DFT (r2SCAN) gives diffusion of the interstitial O along the coincidence interface of Al3Sc(111) with Ti-terminated TiN(111) (matched at 1:4 surface cells, rotated by 0°, TiN strained by -3.4% and -3.4%) (remark: this method missed its lab check; an idealized interface) a segregation energy of the defect from the Al3Sc lattice interior (negative = trapped at the boundary) of -0.52 eV.